{"formula": "freestanding GaN thin film with (110) surfaces and 12 cation layers derived from the Fm-3m rocksalt structure", "case": "unpassivated", "xc": "r2SCAN+rVV10", "remark": "not checked against measurements; the film's outer layers changed phase; it may have no barrier to the lower form; only metastable", "half the slab's total excess 2D stress along the 2.98 Å lattice vector (tensile positive) [N/m]": -14.85, "excess in-plane normal force per unit width per face perpendicular to the 2.98 Å cell edge (positive in tension) [N/m]": -8.43, "magnitude of the excess stress σxy per face (x along the 2.98 Å cell edge) [N/m]": 2.13}